Calculated properties

PBEsol gives Co₄Ag₃Si₄ in I4̄3m, #217 a density of states within about 0.4 eV of the Fermi energy of 0.577 states/eV per atom, a C11 of 186.3 GPa, a C12 of 126.7 GPa and a C44 of -6.56 GPa.

PBEsol predicts that Ga₈P₇As in R3m, #160 (remark: without LO-TO splitting) has a highest phonon wavenumber at q = 0 (without LO–TO splitting) of 384 cm⁻¹.

PET-OMat-S (machine-learned potential) predicts that SnZnCo₂ in Fm3̄m, #225 (+2.4% biaxial strain in the (110) plane) (remark: without LO-TO splitting) has a highest phonon wavenumber at q = 0 (without LO–TO splitting) of 220 cm⁻¹.

r2SCAN-L predicts that AuPtScMg in F4̄3m, #216 has an atomic volume of 17.7 Å³ per atom.

r2SCAN+rVV10 predicts that Ge₅Sn in P3̄m1, #164 has a calculated bandgap of 0.00 eV.

MS0 gives alpha-IrV a density of states within about 0.2 eV of the Fermi energy of 0.463 states/eV per atom and an average vF of 3.009 10⁵ m/s.

rev-vdW-DF2 predicts that r-boron nitride in R3m, #160 (+2% uniaxial strain along [11-20], other dimensions held) has an E_strained − E_unstrained of 9.311 meV per atom and a uniaxial stress (+ tensile, − compressive) of 16.88 GPa.

rVV10 gives TiF₂Cl₂ in P2/c, #13 (at 4.5 GPa) an atomic volume of 16.7 Å³ per atom.

rVV10 gives BiScSb2S6 in R3m a lowest optical phonon frequency at Γ (imaginary shown as negative) of 20.47 cm⁻¹.

PBEsol predicts that Mo₂PbSrO₈ in I4̄, #82 has a vL (polycrystal) of 4.393 km/s, a transverse wave speed cT in a polycrystalline solid of 2.247 km/s and a Debye temperature (elastic) of 306.9 K.

When unstrained Sb2Te3 (rhombohedral, R-3m) is measured, the band gap is 0.3 eV. vdW-DF2 predicts that tellurantimony (antimony telluride) (+3.6% shear strain between [1-100] and [11-20]) (remark: doubtful: the gap is so narrow that the bands may be crossed or inverted) has a calculated bandgap of 0.09 eV.

HSE06 predicts that Cd3HgS2Se2 in R3m (+2.25% shear strain between [0001] and [11-20]) has a calculated smallest direct gap of 0.977 eV, an E_strained − E_unstrained of 0.647 meV per atom and a tangential stress of 0.337 GPa.

LDA predicts that La2AgCu in P4/mmm has a density of states within about 0.2 eV of the Fermi energy of 1.043 states/eV per atom and an average vF of 3.787 10⁵ m/s.

SevenNet-l3i5 (machine-learned potential) gives Al₃PdRh₂Zr₃ in P6̄2m, #189 a bulk modulus B0 of 137 GPa.

PBEsol gives V₂GaAlO₈ in Cm, #8 a lowest optical phonon frequency at Γ (imaginary shown as negative) of 105.3 cm⁻¹, a mean high-frequency relative permittivity of 5.386 and a directionally averaged long-wavelength refractive index of 2.321.

r2SCAN predicts that InAl4N5 in Imm2 has a formation enthalpy of -1.32 eV/atom.